gaseous Ga(tBu)3⁻, doublet, anion of: tris(tert-butyl)gallium
functional: ωB97X-D3(BJ)
net Hirshfeld charge on the Ga atom: 0.16 e
Hirshfeld charge on each tert-butyl ligand: -0.38 e
Hirshfeld spin population on the Ga atom: 0.61
Hirshfeld spin population on each tert-butyl ligand: 0.13

gaseous GaH3(NMe3), name: trihydrido(trimethylamine)gallium
functional: ωB97X-D3(BJ)
net Hirshfeld charge on the Ga atom: 0.19 e
charge from Hirshfeld population analysis on each terminal H bound to the central Ga: -0.16 e
Hirshfeld charge on the trimethylamine ligand: 0.30 e

gaseous Ga(SH)3⁻, doublet, anion of: tris(sulfanyl)gallium
functional: ωB97X-D3(BJ)
net Hirshfeld charge on the Ga atom: 0.04 e
Hirshfeld fragment charge per hydrosulfido ligand: -0.35 e
Hirshfeld spin population on the Ga atom: 0.64
Hirshfeld spin population on each sulfanyl ligand: 0.12

gaseous GaBrI, name: bromoiodogallium
functional: ωB97X-D3(BJ)
net Hirshfeld charge on the Ga atom: 0.32 e
net Hirshfeld charge on the Br atom: -0.19 e
net Hirshfeld charge on the I atom: -0.13 e
Hirshfeld spin population on the Ga atom: 0.61
Hirshfeld spin population on the Br atom: 0.16
Hirshfeld spin population on the I atom: 0.23

gaseous GaMe2(SiH3), name: dimethyl(silyl)gallium
functional: ωB97X-D3(BJ)
net Hirshfeld charge on the Ga atom: 0.43 e
Hirshfeld charge q(CH3) of each methyl ligand: -0.16 e
Hirshfeld charge on SiH3: -0.11 e

gaseous GaCl3(thf)⁺, doublet, cation of: trichloro(tetrahydrofuran)gallium
functional: ωB97X-D3(BJ)
net Hirshfeld charge on the Ga atom: 0.53 e
least positive Hirshfeld partial charge among the chlorine atoms: -0.11 e
most positive Hirshfeld charge on a single Cl atom: 0.06 e
Hirshfeld charge on the tetrahydrofuran ligand: 0.46 e
Hirshfeld spin population on the Ga atom: 0.01
lowest Hirshfeld spin population on a single Cl atom: 0.00

gaseous Ga(NEtMe)2, name: bis(ethylmethylamido)gallium
functional: ωB97X-D3(BJ)
net Hirshfeld charge on the Ga atom: 0.34 e
least positive Hirshfeld charge on one ethylmethylamido ligand: -0.18 e
most positive Hirshfeld charge on one ethylmethylamido ligand: -0.16 e
Hirshfeld spin population on the Ga atom: 0.69
lowest Hirshfeld spin population on one ethylmethylamido ligand: 0.14
highest Hirshfeld spin population on one ethylmethylamido ligand: 0.17

gaseous GaCl2(NEt2), name: dichloro(diethylamido)gallium
functional: ωB97X-D3(BJ)
net Hirshfeld charge on the Ga atom: 0.52 e
partial charge per Cl atom (Hirshfeld): -0.21 e
Hirshfeld charge of the diethylamido group: -0.10 e

gaseous GaH2(NHMe), name: dihydrido(methylamido)gallium
functional: ωB97X-D3(BJ)
net Hirshfeld charge on the Ga atom: 0.42 e
charge from Hirshfeld population analysis on each terminal H bound to the central Ga: -0.12 e
Hirshfeld charge on the methylamido ligand: -0.17 e

gaseous GaCl3(C2H4)⁻, doublet, anion of: trichloro(ethylene)gallium
functional: ωB97X-D3(BJ)
net Hirshfeld charge on the Ga atom: 0.36 e
partial charge per Cl atom (Hirshfeld): -0.35 e
total Hirshfeld charge of the C2H4 fragment: -0.30 e
Hirshfeld spin population on the Ga atom: 0.08
spin population (Hirshfeld) of each chlorine atom: 0.01
Hirshfeld spin population on the ethylene ligand: 0.88

gaseous GaMe(tBu)⁻, singlet, anion of: (tert-butyl)(methyl)gallium
functional: ωB97X-D3(BJ)
net Hirshfeld charge on the Ga atom: -0.16 e
methyl ligand Hirshfeld charge q(Me): -0.38 e
Hirshfeld charge on the tert-butyl group: -0.46 e

gaseous GaBr3(NHMe2)⁻, doublet, anion of: tribromo(dimethylamine)gallium
functional: ωB97X-D3(BJ)
net Hirshfeld charge on the Ga atom: 0.17 e
least positive Hirshfeld partial charge among the bromine atoms: -0.45 e
most positive Hirshfeld charge on a single Br atom: -0.37 e
Hirshfeld charge on the dimethylamine ligand: 0.06 e
Hirshfeld spin population on the Ga atom: 0.52
lowest Hirshfeld spin population on a single Br atom: 0.10

gaseous GaF2Cl, name: chlorodifluorogallium
functional: ωB97X-D3(BJ)
net Hirshfeld charge on the Ga atom: 0.72 e
partial charge per F atom (Hirshfeld): -0.28 e
net Hirshfeld charge on the Cl atom: -0.15 e

gaseous Ga(vinyl)2⁺, singlet, cation of: divinylgallium
functional: ωB97X-D3(BJ)
net Hirshfeld charge on the Ga atom: 0.83 e
Hirshfeld charge on each vinyl ligand: 0.09 e

gaseous GaMe3(NMe3)⁺, doublet, cation of: trimethyl(trimethylamine)gallium
functional: ωB97X-D3(BJ)
net Hirshfeld charge on the Ga atom: 0.50 e
least positive partial charge on a single methyl ligand from Hirshfeld population analysis: -0.08 e
most positive net charge on a single CH3 ligand from Hirshfeld population analysis: 0.21 e
Hirshfeld charge on the trimethylamine ligand: 0.46 e
Hirshfeld spin population on the Ga atom: 0.13
Hirshfeld spin population per methyl ligand (minimum value): 0.05

gaseous GaMe(SH), name: methyl(sulfanyl)gallium
functional: ωB97X-D3(BJ)
net Hirshfeld charge on the Ga atom: 0.31 e
methyl ligand Hirshfeld charge q(Me): -0.13 e
net Hirshfeld charge on the hydrosulfide ligand: -0.18 e
Hirshfeld spin population on the Ga atom: 0.70
Hirshfeld spin population of the methyl group: 0.16
Hirshfeld spin population on the sulfanyl ligand: 0.14